Al3In2P4Sb (Cm, No. 8), (010) facet, 6.1 Å thick film by HSE => surface energy σ 0.77 J/m^2
CuNiY (Pmma, No. 51) by r²SCAN => DOS within ~0.4 eV of E_F 0.674 states/eV per atom